Calculated properties

According to rev-vdW-DF2, the TS for inward diffusion of N at W(110) (between the most favorable on-surface site and the most favorable site in the first 2.15 Å below the surface, 1.8 N atoms/nm²) has a N local-mode frequency, lower of two normal to the migration path, host frozen of 580 cm⁻¹ and a N local vibrational mode (LVM) frequency, higher of two normal to the migration path, host frozen of 685 cm⁻¹.
According to rev-vdW-DF2, the transition state for diffusion of N into the Si-terminated MnP-type RhSi(011) surface (axes b < a < c, 1.3 N atoms/nm², between its most stable site on the surface and that up to 2.15 Å deep) has a N local-mode frequency, lower of two normal to the migration path, host frozen of 424 cm⁻¹ and a N local vibrational mode (LVM) frequency, higher of two normal to the migration path, host frozen of 775 cm⁻¹.
At the rev-vdW-DF2 level, atomic N on the stepped Mo(321) surface (1.8 N atoms per nm², energetically preferred site) shows a lowest of the three vibrational frequencies of N (host atoms fixed) of 334 cm⁻¹, a second lowest of the three N normal-mode frequencies in a rigid host of 451 cm⁻¹ and a N vibrational frequency (highest of three modes, frozen lattice) of 471 cm⁻¹.
At the rev-vdW-DF2 level, subsurface N_i in Ru(0001) (least tightly bound of 3 adsorbed N per cell (5.2 per nm²), incorporated at its most favorable site 2.15 to 4.3 Å into the slab, with the others kept on the surface) shows a lowest of the three vibrational frequencies of N (host atoms fixed) of 439 cm⁻¹, a second lowest of the three N normal-mode frequencies in a rigid host of 523 cm⁻¹ and a N vibrational frequency (highest of three modes, frozen lattice) of 530 cm⁻¹.
At the rev-vdW-DF2 level, the TS for inward diffusion of N at Rh(110) (between the most favorable on-surface site and the most favorable site in the first 2.15 Å below the surface, 1.6 N atoms/nm²) shows a N local-mode frequency, lower of two normal to the migration path, host frozen of 533 cm⁻¹ and a N local vibrational mode (LVM) frequency, higher of two normal to the migration path, host frozen of 768 cm⁻¹.
At the rev-vdW-DF2 level, subsurface interstitial N under the Si-terminated tetragonal MoSi2(112) surface (the most weakly bound atom of an adsorbed layer of 4.8 N atoms/nm² (4 per cell), with the others left on the surface, most stable site 2.15 to 4.3 Å deep) shows a lowest of the three vibrational frequencies of N (host atoms fixed) of 442 cm⁻¹, a second lowest of the three N normal-mode frequencies in a rigid host of 595 cm⁻¹ and a N vibrational frequency (highest of three modes, frozen lattice) of 739 cm⁻¹.
According to rev-vdW-DF2, interstitial nitrogen just below the Ni/Si-terminated (111) surface of NiSi (axes b < a < c, the most weakly bound atom of an adsorbed layer of 10.4 N atoms/nm² (8 per cell), with the others left on the surface, most stable site 2.15 to 4.3 Å deep) has a lowest of the three vibrational frequencies of N (host atoms fixed) of 354 cm⁻¹, a second lowest of the three N normal-mode frequencies in a rigid host of 509 cm⁻¹ and a N vibrational frequency (highest of three modes, frozen lattice) of 744 cm⁻¹.
At the rev-vdW-DF2 level, interstitial nitrogen just below the Al/Sc-terminated (111) surface of Al<sub>3</sub>Sc (1.1 N/nm², most stable site at a depth of 2.15–4.3 Å) shows a lowest of the three vibrational frequencies of N (host atoms fixed) of 397 cm⁻¹, a second lowest of the three N normal-mode frequencies in a rigid host of 404 cm⁻¹ and a N vibrational frequency (highest of three modes, frozen lattice) of 510 cm⁻¹.
At the rev-vdW-DF2 level, the transition state for diffusion of N into the Al-terminated θ-CuAl2(001) surface (the most weakly bound atom of an adsorbed layer of 9.6 N atoms/nm² (7 per cell), with the others left on the surface, between its most stable site up to 2.15 Å deep and that 2.15 to 4.3 Å deep) (remark: the layer reconstructs the surface, and other reconstructions may be lower; a whole plane shifted sideways, so it may depend on the slab's size; the saddle leads to a state with another adatom moved) shows a N local-mode frequency, lower of two normal to the migration path, host frozen of 409 cm⁻¹ and a N local vibrational mode (LVM) frequency, higher of two normal to the migration path, host frozen of 689 cm⁻¹.
According to DFT-r2SCAN, an added nitrogen atom in amorphous MoN (one structural model, bottleneck (highest saddle) of the easiest percolating pathway, distances to Mo: 1.86, 2.03, 2.26 Å) (remark: a learned potential made the glass; no mode is imaginary here, as the unstable one also moves the host) has a lowest of the three N vibrational frequencies with host atoms fixed of 148 cm⁻¹, a middle of the three N normal-mode frequencies in a rigid host of 480 cm⁻¹ and a N vibrational frequency (frozen host, highest of three modes) of 732 cm⁻¹.